Calculated properties

Crystal  Case  Functional  Remark  Isotropic C-13 hyperfine coupling of the atom with the most spin (charge state -1) [MHz]
interstitial O near the interface of SiO₂ on the polar faces of 4H-SiC  depth 0.3 Å into 4H-SiC measured from interface 1, the (0001) Si face of 4H-SiC facing SiO₂, 1 C and 1 Si bonding partners at charge 0, 4 Si at charge -2  HSE06  one site in one model; its depth differs with its charge; this method missed its lab check  96.8